DFT results

## a-GaZnO (Ga:Zn = 2:1), O atom (bonded to 2 Ga and 1 Zn; 3.71 Å from the defect) at interstitial H (charge +1; as a hydroxyl; nearest metals Ga at 2.3 Å, Zn at 2.5 Å, Zn at 2.5 Å, Ga at 2.9 Å and Ga at 3.1 Å)
r2SCAN results
remark: not checked against measurements; a learned potential made the glass; without the cell's charged background, about 0.2 eV higher per unit of positive charge; with the core hole its sign may differ
initial-state O 1s binding-energy shift (relative to its element's mean in the defect-free film): 0.09 eV
initial-state O 1s binding-energy shift (relative to the same atom without the defect): 0.20 eV

## a-GaZnO (Ga:Zn = 5:1), O atom (bonded to 2 Ga and 1 Zn; 2.97 Å from the defect) at interstitial H (charge -1; as H on metal; nearest metals Ga at 1.6 Å, Zn at 2.2 Å, Zn at 2.8 Å, Ga at 2.9 Å and Ga at 3.0 Å)
r2SCAN results
remark: not checked against measurements; a learned potential made the glass; usually not the lowest form at this charge; without the cell's charged background, about 0.2 eV higher per unit of positive charge; with the core hole its sign may differ
initial-state O 1s binding-energy shift (relative to its element's mean in the defect-free film): -0.13 eV
initial-state O 1s binding-energy shift (relative to the same atom without the defect): 0.14 eV

## amorphous In-Ga-Zn-O (In:Ga:Zn = 1:3:6), O atom (bonded to 2 In and 2 Zn; 2.80 Å from the defect) at an O vacancy holding one H (charge -1; as H on metal; the missing O was bonded to 3 In and 1 Zn; nearest metals In at 2.1 Å, Zn at 2.3 Å, In at 2.4 Å, In at 2.4 Å and In at 3.1 Å)
r2SCAN results
remark: not checked against measurements; a learned potential made the glass; it may ionize in a larger cell; metals trap two of the electrons, and in HSE06 such forms are almost never as stable as charge +1; without the cell's charged background, about 0.2 eV higher per unit of positive charge; with the core hole its sign may differ
initial-state O 1s binding-energy shift (relative to its element's mean in the defect-free film): -0.42 eV
initial-state O 1s binding-energy shift (relative to the same atom without the defect): 0.11 eV

## melt-quenched amorphous InGaZnO4 (quench rate 3 K/ps), O atom (bonded to 1 In and 2 Ga; 2.20 Å from the defect) at interstitial H (charge +1; as a hydroxyl; nearest metals Ga at 2.5 Å, In at 2.7 Å, Ga at 2.9 Å, In at 3.1 Å and Zn at 3.1 Å)
r2SCAN results
remark: not checked against measurements; a learned potential made the glass; without the cell's charged background, about 0.2 eV higher per unit of positive charge; with the core hole its sign may differ
initial-state O 1s binding-energy shift (relative to its element's mean in the defect-free film): 0.28 eV
initial-state O 1s binding-energy shift (relative to the same atom without the defect): 0.23 eV